First-principles data

compound & symmetry & system & theory & remark & result \\
\hline
reaction SiH3Cl* → SiH3* + Cl* on Si-terminated IrSi(011) (axes b < a < c) precovered with 2.5 CH2CHCH2 per nm² & - & 1.57 nm² cell & optB88-vdW//rev-vdW-DF2 & not checked against measurements & reaction energy at infinite separation of the adsorbed species -1.46 eV \\
amorphous oxide of In and Zn in the atomic ratio 1:1 & - & O atom (bonded to 2 In and 2 Zn; 3.37 Å from the defect) at interstitial H (charge -1; as a hydroxyl; nearest metals Zn at 2.4 Å, Zn at 2.5 Å, Zn at 2.6 Å, Zn at 2.8 Å and In at 3.3 Å) & HSE06 on r²SCAN geometries & such values missed their lab check; a learned potential made the glass; it may ionize in a larger cell; metals trap two of the electrons, and in HSE06 such forms are almost never as stable as charge +1 & ¹⁷O C_Q -1.03 MHz \\
hexagonal elemental ruthenium & P6$_{3}$/mmc & random distribution of Zr on the Ru sublattice, 12.0 per 100 lattice sites & PBEsol & - & ρ 11.8 g/cm³; volume change relative to the perfect crystal with the same number of lattice sites (uncertainty at least 0.5 percentage points) 6.3 % \\
amorphous oxide of In and Ga in the atomic ratio 2:1 & - & O atom (bonded to 2 In and 2 Ga; 2.64 Å from the defect) at an O vacancy (charge +2; the missing O was bonded to 2 In and 2 Ga; nearest metals In at 2.1 Å, Ga at 2.2 Å, In at 2.2 Å, Ga at 2.5 Å and Ga at 3.7 Å) & LAK on r²SCAN geometries & such values missed their lab check; a learned potential made the glass; the sign means little, as η is near 1 & ¹⁷O C_Q -2.53 MHz \\
bare α-Al$_{2}$O$_{3}$(0001) & - & one impact of a neutral 50 eV Ar atom, incident along the normal, aimed at a point 0.1 Å from the highest Al atom, on a line that passes 0.10 Å from Al at the top and 1.61 Å from O 0.1 Å below the top, slab at 0 K & r²SCAN molecular dynamics & one trajectory, not a mean & Ar projectile depth at deepest penetration (from the topmost host atom, positive downward) -0.89 angstrom; nearest approach of the impinging particle to any aluminum atom 1.31 angstrom; nearest approach of the impinging particle to any oxygen atom 2.02 angstrom; maximum recoil energy E$_{r}$,max of Al slab atoms 38.52 eV; maximum recoil energy E$_{r}$,max of O slab atoms 2.38 eV \\
amorphous oxide of In and Ga in the atomic ratio 1:2 & - & In atom (bonded to 6 O; to 5 O without the defect; 2.47 Å from the defect) at an O vacancy holding two H (charge +2; as one H on metal and a hydroxyl; the missing O was bonded to 1 In and 2 Ga; nearest metals Ga at 1.9 Å, In at 2.2 Å, Ga at 2.5 Å, Ga at 2.8 Å and Ga at 3.6 Å) & HSE06 on r²SCAN geometries & such values missed their lab check, which had only other elements; a learned potential made the glass & ¹¹⁵In quadrupolar coupling constant C_Q -217 MHz \\
cubic cerium(IV) oxide & - & Ag atom occupying a Ce lattice site & HSE06 & - & closest silver–oxygen distance, charge state +4 1.94 angstrom; distance of the Ag atom from the lattice site, charge +4 0.88 angstrom; closest silver–oxygen distance, charge state +2 1.96 angstrom; distance of the Ag atom from the lattice site, charge +2 1.14 angstrom; closest silver–oxygen distance, charge state -1 1.97 angstrom; distance of the Ag atom from the lattice site, charge -1 1.08 angstrom \\
surface-hydroxylated m-HfO$_{2}$($\bar{1}$11) (2.3 OH_t and 2.3 OH_br per nm²) & - & C atom (in C2H6Al; bonded to 3 H and Al, and to Hf of the surface) of the adsorbed product of the step O-H* + AlMe3 → O-AlMe2* + CH4, coverage 0.76 per nm² & PBEsol ΔSCF on r²SCAN+rVV10 geometries & its lab check passed, but had no case like this; the product may have lower forms & C 1s core-level binding energy (CLBE, from the surface's pre-adsorption vacuum level, aligned to one measured peak) 288.72 eV \\